{"compound": "InGaZnO4 (amorphous, low density, 5.24 g/cm³)", "system": "O atom (bonded to 1 In and 2 Ga; 2.91 Å from the defect) at an O vacancy holding one H (charge +1; as H on metal; the missing O was bonded to 1 In, 1 Ga and 1 Zn; nearest metals Zn at 1.8 Å, In at 2.0 Å, Ga at 2.8 Å, Zn at 3.0 Å and Zn at 3.3 Å)", "method": "DFT (r2SCAN)", "remark": "such values missed their lab check; a learned potential made the glass; the structure isn't a minimum in HSE06", "quadrupole coupling C_Q of ¹⁷O [MHz]": 5.31, "field-gradient asymmetry η": 0.69}
{"compound": "amorphous In-Ga-Zn oxide (In:Ga:Zn = 2:1:1)", "system": "O atom (bonded to 2 Ga and 1 Zn; 3.64 Å from the defect) at an O vacancy (charge +2; the missing O was bonded to 2 In and 1 Zn; nearest metals In at 2.5 Å, In at 2.5 Å, Zn at 2.6 Å, Ga at 2.7 Å and Ga at 3.4 Å)", "method": "DFT (r2SCAN)", "remark": "such values missed their lab check; a learned potential made the glass", "quadrupole coupling C_Q of ¹⁷O [MHz]": 4.81, "field-gradient asymmetry η": 0.73}
{"compound": "amorphous In-Ga-Zn-O (In:Ga:Zn = 3:1:2)", "system": "O atom (bonded to 2 In and 2 Zn at 2.01 to 2.28 Å), defect-free, quenched sample 7", "method": "DFT (r2SCAN)", "remark": "such values missed their lab check; a learned potential made the glass", "quadrupole coupling C_Q of ¹⁷O [MHz]": -1.52, "field-gradient asymmetry η": 0.47}
{"compound": "amorphous indium-gallium oxide (3:1 In:Ga)", "system": "O atom (bonded to 2 In and 1 Ga at 1.87 to 2.17 Å), defect-free, quenched sample 3", "method": "DFT (r2SCAN)", "remark": "such values missed their lab check; a learned potential made the glass", "quadrupole coupling C_Q of ¹⁷O [MHz]": 5.56, "field-gradient asymmetry η": 0.31}
{"compound": "amorphous indium-zinc oxide (1:1 In:Zn)", "system": "O atom (bonded to 3 In; 2.88 Å from the defect) at interstitial H (charge +1; as a hydroxyl; nearest metals In at 2.5 Å, In at 2.6 Å, In at 2.9 Å, In at 3.2 Å and Zn at 3.2 Å)", "method": "LAK on r2SCAN geometries", "remark": "such values missed their lab check; a learned potential made the glass; includes a lasting rearrangement of the glass", "quadrupole coupling C_Q of ¹⁷O [MHz]": 4.38}
{"compound": "amorphous In-Ga-Zn-O (In:Ga:Zn = 2:1:2)", "system": "O atom (bonded to 2 In and 2 Zn; 3.56 Å from the defect) at interstitial H (charge -1; as a hydroxyl; nearest metals In at 2.6 Å, In at 2.6 Å, Zn at 2.7 Å, Zn at 2.8 Å and Zn at 3.0 Å)", "method": "DFT (r2SCAN)", "remark": "such values missed their lab check; a learned potential made the glass; it may ionize in a larger cell; metals trap two of the electrons, and in HSE06 such forms are almost never as stable as charge +1; includes a lasting rearrangement of the glass", "quadrupole coupling C_Q of ¹⁷O [MHz]": -3.48, "field-gradient asymmetry η": 0.69}
{"compound": "amorphous In-Ga-Zn-O (In:Ga:Zn = 1:3:2)", "system": "O atom (bonded to 1 In and 2 Ga; 3.82 Å from the defect) at interstitial H (charge +1; as a hydroxyl; nearest metals Ga at 2.4 Å, Ga at 2.5 Å, Ga at 2.5 Å, Ga at 2.7 Å and In at 3.2 Å)", "method": "LAK on r2SCAN geometries", "remark": "such values missed their lab check; a learned potential made the glass", "quadrupole coupling C_Q of ¹⁷O [MHz]": 4.66}
{"compound": "amorphous In-Ga-Zn-O (In:Ga:Zn = 1:2:1)", "system": "O atom (bonded to 1 In, 2 Ga and 1 Zn; 2.86 Å from the defect) at an O vacancy (charge +2; the missing O was bonded to 2 Ga and 1 Zn; nearest metals Zn at 2.2 Å, Ga at 2.3 Å, Ga at 2.6 Å, Zn at 3.3 Å and Zn at 3.5 Å)", "method": "LAK on r2SCAN geometries", "remark": "such values missed their lab check; a learned potential made the glass", "quadrupole coupling C_Q of ¹⁷O [MHz]": -2.14}
{"compound": "amorphous In-Ga-Zn-O (In:Ga:Zn = 2:1:3)", "system": "O atom (bonded to 1 Ga and 3 Zn; 3.26 Å from the defect) at interstitial H (charge -1; as H on metal; nearest metals Zn at 1.6 Å, Zn at 1.7 Å, In at 2.9 Å, In at 3.1 Å and Zn at 3.3 Å)", "method": "LAK on r2SCAN geometries", "remark": "such values missed their lab check; a learned potential made the glass; usually not the lowest form at this charge", "quadrupole coupling C_Q of ¹⁷O [MHz]": 1.42}